Computed values

| Formula | Symmetry | System | Theory | Remark | Result |
|---|---|---|---|---|---|
| amorphous Ga-Zn mixed oxide with a molar Ga-to-Zn ratio of 1:1 | - | Ga atom (bonded to 4 O; 3.54 Å from the defect) at interstitial H (charge -1; as H on metal; nearest metals Zn at 1.7 Å, Zn at 1.7 Å, Ga at 2.6 Å, Ga at 3.0 Å and Zn at 3.4 Å) | LAK on r2SCAN geometries | such values missed their lab check; a learned potential made the glass; the structure isn't a minimum in HSE06; usually not the lowest form at this charge | nuclear quadrupole coupling constant C_Q of ⁷¹Ga 16.6 MHz |
| monoclinic HfO2 | - | (Sr_Hf–Ta_Hf) defect complex, q = 0, S = 1/2, approximately C1 symmetry | r2SCAN on HSE06 geometries | - | total spin population on the Hf atoms -0.03 electrons; total spin population on the O atoms 1.01 electrons; total spin population on the Sr atoms 0.02 electrons; total spin population on the Ta atoms 0.00 electrons |
| amorphous In-Zn mixed oxide with a molar In-to-Zn ratio of 1:3 | - | In atom (bonded to 5 O; 2.94 Å from the defect) at an O vacancy holding one H (charge -1; as H on metal; the missing O was bonded to 1 In and 3 Zn; nearest metals In at 1.5 Å, Zn at 1.8 Å, Zn at 1.9 Å, Zn at 2.2 Å and In at 3.3 Å) | r2SCAN meta-GGA | not checked against measurements; a learned potential made the glass; it may ionize in a larger cell; metals trap two of the electrons, and in HSE06 such forms are almost never as stable as charge +1; without the cell's charged background, about 0.2 eV higher per unit of positive charge; with the core hole its sign may differ | In 1s binding energy shift without final-state effects, relative to the In average in the defect-free film 0.27 eV; initial-state indium 1s core-electron binding energy minus that of the same atom without the defect -0.03 eV |
| amorphous In-Ga-Zn oxide (In:Ga:Zn = 1:4:1) | - | O atom (neighbours Ga at 1.81 Å (which has 5 O), Ga at 1.91 Å (5 O), Zn at 1.94 Å (5 O)), defect-free, quenched sample 4, 1 eV broadening, energy scale calibrated to ZnO's measured peak | r2SCAN with half a core hole | such values missed their lab check; a learned potential made the glass | O K-edge XANES onset energy at σ = 0.25 Mb 532.75 eV; centroid energy of the O K-edge absorption spectrum between 528 and 548 eV 539.12 eV; energy position of peak 1 of 3 in the O K-edge X-ray absorption near-edge structure 534.1 eV; photon energy of O K-edge absorption peak 2 of 3 538.0 eV; O K-edge XANES peak position (peak 3 of 3) 541.2 eV |
| NH3-assisted hydrolysis of the Ge–Ge bond in the germanium cluster model Ge(GeH3)2(OH)-GeH3 in aqueous solution | - | extra explicit waters: 3, etchant: 1 M, mechanism: associative | PBE0-D3(BJ)/SMD//B3LYP-D4 | this method missed its lab check; ωB97M-V's barriers for Ge and SiGe are far above those from measured etch rates | Gibbs free energy of activation ΔG‡ at 25 °C for the greatest climb from the reactants or any previously reached minimum 108.9 kJ mol⁻¹; log10 k (Eyring, per bond, k in s⁻¹, 25 °C, 1 M etchant) -6.3 |
| Ge(111), with one F on each top Ge atom | - | etch step (*Ge)3GeF + H2O(g) → (*Ge)2GeF(OH) + *GeH (H2O breaking the Ge-Ge back bond), 1.25 nm² cell | RPBE//r2SCAN+rVV10 | r2SCAN+rVV10 missed its lab check on barriers | energy barrier from the adsorbed state 1.94 eV; relative energy of the transition state, with the separated reactants as zero 1.96 eV; reverse activation energy 0.87 eV |
| free-standing ZrO2 slab (parent phase: tetragonal P42/nmc, orientation: (110), cation layers: 2) | - | indices referred to a 3.6 × 3.6 × 5.2 Å cell, in-plane lattice parameters optimized, as-cut areas used, clean surfaces | PBEsol on r2SCAN+rVV10 geometries | not checked against measurements | polymorph energy of the bulk from which the slab was cut, measured from the monoclinic (P21/c) bulk 78.7 meV per cation |
| CH4 adsorbed on β-Si3N4(0001) with 6.0 Cl and 6.0 NH per nm² | - | coverage 0.67 per nm², intact | ωB97M-V//r2SCAN+rVV10 | not checked against measurements | ΔE_ads (negative means binding) -0.12 eV |
| Ru substituted for Mo at the coincidence heterointerface between (110)-oriented tetragonal MoSi2 and (0001)-oriented β-Si3N4 | - | A = 0.53 nm² per solute, coincidence lattice of 3:1 surface meshes, azimuthal rotation 29.9°, Si3N4 strained by 3.1% and 2.8% | RPBE | not checked against measurements; an idealized interface, with no sites tried inside the Si3N4 | segregation energy at the most stable site, relative to a substitutional site in bulk MoSi2 (negative = favorable segregation) -2.18 eV |
| amorphous In-Ga mixed oxide with a molar In-to-Ga ratio of 2:1 | - | O atom (bonded to 3 In and 1 Ga; 3.76 Å from the defect) at an O vacancy (charge 0; the missing O was bonded to 4 In; nearest metals In at 1.6 Å, In at 2.2 Å, In at 2.2 Å, In at 2.6 Å and In at 3.6 Å) | HSE06 on r2SCAN geometries | such values missed their lab check; a learned potential made the glass; the sign means little, as η is near 1 | oxygen-17 quadrupolar coupling C_Q 1.52 MHz |
| gallium at the Σ9 (114)[1-10] symmetric tilt grain boundary in bcc molybdenum | - | replacing Mo at the most open boundary site, coverage of one solute atom per 0.84 nm² | r2SCAN meta-GGA | this method missed its lab check | segregation energy ΔE_seg from a bulk Mo substitutional site (negative if bound) -0.25 eV |
| reaction Cu(Cp)* → Cu(cyclo[CCHCHCHCH])* + H* on Cu(111) | - | - | RPBE//rev-vdW-DF2 | - | forward activation barrier from the adsorbed reactant 2.14 eV |
| wurtzite AlN | P63mc | Sc on Al's site next to interstitial N, charge -3, Cs symmetry, local vibrational mode: the 3rd highest of 3, mostly of atoms other than the defect's N | r2SCAN meta-GGA | - | mode kinetic energy fraction on N at 2.33 Å from the defect's N 0.73; fractional contribution to the mode kinetic energy from an Al atom in the neighbourhood of the defect 0.13; fraction of the mode's kinetic energy localized on the defect's N atom 0.05; mode kinetic energy fraction on N at 2.32 Å from the defect's N 0.04 |
| orthorhombic Hf0.5Zr0.5O2 thin film between (111)-oriented TiN electrodes, with 5.6 additional oxygen atoms per square nanometer | - | O atom (bonded to 3 Ti at 2.20 to 2.27 Å and 2 Zr at 2.30 to 2.37 Å; 3.0 Å from the defect's centre; 1.4 Å outside the electrode's outer plane that the polarization points away from) at N on O's site (1.3 Å outside the electrode's outer plane that the polarization points away from) in a stack | PBEsol ΔSCF on r2SCAN geometries | atoms' shifts narrowly missed their lab check; one small model of the interface; the oxide has a head-to-head domain wall; the oxide's binding energies are probably too high | O 1s core-electron binding energy (CEBE) from the Fermi level, with one-line calibration to experiment 531.42 eV |
| α-quartz SiO2(0001) hydroxylated with 9.7 geminal silanols per nm² | - | one impact of a neutral 25 eV Ar atom, impacting along the normal, in-plane distances 1.53 Å from the uppermost O and 1.77 Å from H 0.1 Å below the top, at 0 K, when the force on the projectile peaks | r2SCAN+rVV10 on r2SCAN geometries | not checked against measurements; one trajectory, not a mean | potential energy with respect to the substrate at rest and the projectile at infinite separation 9.96 eV |
| clean Si(111)(2×2) with adatoms | - | band of the rock of AsH2 bonded to Si (one mode per cell) at the reacting site after the step AsH3(g) → AsH2* + H* (at an adatom and the nearest rest atom (bare Si and bare Si)), cell area 1.5 nm² | DFT (PBEsol) | not checked against measurements; the product may have lower forms | IIR per cell (E ⊥ surface) 0.0 km/mol |
| wurtzite Al0.75Sc0.25N with O on 6.25% of the anion sites and compensating vacancies on 2.08% of the cation sites | - | (0001) film at +2% biaxial strain, one quasi-random Al35Sc12N45O3 cell, uniform polarization reversal through the layered hexagonal structure | DFT-LDA | the same calculation in r2SCAN+rVV10 missed its lab check; real films switch at far lower fields | theoretical intrinsic coercivity from the steepest slope of the polarization-reversal path, forward 15.3 MV/cm; ideal coercive field from the steepest point of the switching energy profile, backward 14.0 MV/cm |
| SiH2Cl2 on fluorinated hex-La2O3(0001), 15.0 F per nm² | - | molecular adsorption, coverage 0.83 nm⁻² | HSE06-D3//r2SCAN+rVV10 | not checked against measurements; one of several forms of this termination; the surface is metastable, as it has a lower form | ΔE_ads (negative means binding) -0.74 eV |
| wurtzite GaN | P63mc | P on N's site next to interstitial N, charge 0, spin 1/2, about Cs symmetry, nucleus: Ga with 4 N at 1.93 to 1.96 Å, 5.07 Å from the atom with the most spin, mean of 2 alike | PBEsol on HSE06 geometries | the isotropic part lacks core polarization | ⁶⁹Ga isotropic hyperfine coupling 31.7 MHz; axial hyperfine coupling constant b of ⁶⁹Ga (with A∥ = a + 2b) 2.12 MHz |
| wurtzite-structure GaN containing 25 at.% beryllium and 25 at.% germanium relative to total cations | - | 0 GPa, Ga24Be12Ge12N48 quasirandom supercell, single configuration | HSE06 hybrid DFT | the same calculation in r2SCAN+rVV10 missed its lab check | basal-plane high-frequency permittivity ε∞,11, 3 ∥ c 5.01; ε∞,∥ 5.15 |
| ZnO(10-10) (wurtzite), fluorinated, 11.9 F per square nanometre | - | surface Zn atom (bonded to 2 O and 2 F, and to O of the adsorbate; 2.6 Å below the adsorbate-free surface's top heavy atom) beside intact adsorbed acetic acid, coverage = 0.75/nm2 | PBEsol ΔSCF on r2SCAN+rVV10 geometries | its lab check passed, but had no case like this; the surface is metastable, as it has a lower form; its calibration, in a metal, may not carry over | EB(Zn 2p3/2) (adsorbate-free surface E_vac = 0, calibrated to one experimental line) 1028.10 eV |
| reaction Mo(C6H6)* → Mo(cyclo[CCHCHCHCHCH])* + H* on Si-terminated Mo5Si3(110) | - | - | harmonic transition-state theory on r2SCAN+rVV10//rev-vdW-DF2 | the same calculation in rev-vdW-DF2 missed its lab check on barriers | log10(kf/s⁻¹) at 200 °C -4.4; log10(kf/s⁻¹) at 300 °C -1.4; log10(kf/s⁻¹) at 400 °C 0.6; log10 kb (s⁻¹ per site, unit coverages) at 300 °C 4.3 |
| amorphous ZrSiO4 network | - | one Ne atom | transition-state theory on r2SCAN on r2SCAN+rVV10 geometries | not checked against measurements; a learned potential made the glass; uncertain by an order of magnitude or more; a real film may be far more permeable | log₁₀[P/(mol m⁻¹ s⁻¹ Pa⁻¹)] for the dilute gas at 25 °C, 5-cell median -36.3; log₁₀[P/(mol m⁻¹ s⁻¹ Pa⁻¹)] for the dilute gas at 200 °C, 5-cell median -28.0; log₁₀[P/(mol m⁻¹ s⁻¹ Pa⁻¹)] for the dilute gas at 400 °C, 5-cell median -23.7; log₁₀[P/(mol m⁻¹ s⁻¹ Pa⁻¹)] for the dilute gas at 900 °C, 5-cell median -19.4 |
| product complex of the gas-phase ligand exchange Hf(N(CH3)2)4 + SiH2I2 → Hf(N(CH3)2)3I + SiH2IN(CH3)2 | - | multiplicity = 1 | ωB97M-V//ωB97X-D3(BJ) | not checked against measurements | relative enthalpy at 298 K (vs. separated reactants) -151.7 kJ mol⁻¹ |
| Si–N bond cleavage in the silicon nitride cluster model Si(NH2)F2-N(SiH3)2 by HF with HCl in aqueous solution | - | with 3 extra water molecules treated explicitly, 1 mol L⁻¹ preassembled etchant, via an associative pathway | PBE0-D3(BJ)/SMD//B3LYP-D4 | this method missed its lab check; a structure keeps a stray imaginary mode | relative Gibbs energy of transition state 5 (Si–N scission, 25 °C, separated reactants = 0) -45.0 kJ mol⁻¹ |
| isolated Lu⁰–Ta⁰ atom pair | - | lowest state found, E(AB) − E(A) − E(B) | scalar-relativistic PBE0 | not checked against measurements | V(r = 0.4 Å) 9849.9 eV; V(r = 0.45 Å) 6839.3 eV; V(r = 0.5 Å) 4833.1 eV; V(r = 0.6 Å) 2473.4 eV; V(r = 0.7 Å) 1318.9 eV; V(r = 0.8 Å) 742.7 eV |
| an O vacancy with added H near the interface of amorphous Al2O3 on amorphous InGaZnO4 | - | 0.4 Å into the amorphous Al2O3 from interface 2 | HISS | one site in one model; the defect moves or rebonds away from this site; an unsure charge correction; a lower structure may be missing; the passivant doesn't stay bonded at the defect; its depth differs with its charge; not checked against measurements | energy required to remove the H atom to a free atom, with the Fermi level at midgap of amorphous InGaZnO4 4.39 eV; energy released on binding a free H atom, with the Fermi level at the conduction-band minimum of amorphous InGaZnO4 2.61 eV |
| 4H-SiC (P63mc) with Cd on 2.78% of the C sites (1.3×10²¹ cm⁻³) | - | periodic array of neutral dopants, site beside 4 Si (hexagonal), at the undoped r2SCAN lattice, site symmetry 3m, no spin-orbit coupling | TASK on r2SCAN geometries | not checked against measurements; another form is close in energy, and other methods may prefer it | energy shift of the top of the valence band on doping, with the cores of the host atoms lined up -0.157 eV; retained spectral weight at the valence band maximum (VBM) 83 %; cadmium character of the valence band edge 0.5 %; doping-induced conduction band edge shift (aligned at the host cores) 0.093 eV; conduction-band-edge spectral weight after doping 80 %; Cd share of the CB edge 9.5 % |
| interstitial hydrogen in amorphous indium tin zinc oxide (In:Sn:Zn = 1:1:1) | - | - | HSE06 hybrid DFT | a learned potential made the glass; not checked against measurements; the RPA puts such levels lower in energy | standard deviation across defect sites of the +1/-1 thermodynamic transition level (non-hydride configurations excluded at charge -1) 0.25 eV |
| acid dissociation [Sc(H3SiO4)(H2O)5]²⁺ ⇌ [Sc(H3SiO4)(OH)(H2O)4]⁺ + H⁺ in water | - | ligand, in any protonation state: silicate | DLPNO-CCSD(T)/CBS//B3LYP-D4 plus ωB97M-V/SMD solvation with no outer waters and a literature proton hydration energy | the same calculation in ωB97M-V/SMD missed its lab check; the method's mean absolute error on like measurements is 4.4 log units; a structure keeps a stray imaginary mode | pK_a at 25 °C 4.1 |
| atomic gold adsorbed on suspended monolayer 2H-WSe2 subjected to 2% equibiaxial tension | - | - | r2SCAN+rVV10 | - | most stable charge state for EF at midgap 0.00 e |
| elementary step SiH4* → SiH3* + H* on RuSi(110) (CsCl structure, Ru/Si termination) precovered with 8.2 Cl nm⁻² | - | surface cell area 0.97 nm² | harmonic transition-state theory on optB88-vdW//rev-vdW-DF2 | the same calculation in rev-vdW-DF2 missed its lab check on clean surfaces' barriers; the layer has a lower arrangement that the search missed; the surface itself rearranges; the layer rearranges into a higher form than its reference, and a lower one may exist; the search may have missed a lower arrangement of the layer; any barrier to entering the layer is left out | log10 of the reactive sticking coefficient at 300 °C, neglecting site blocking by the layer -0.4 |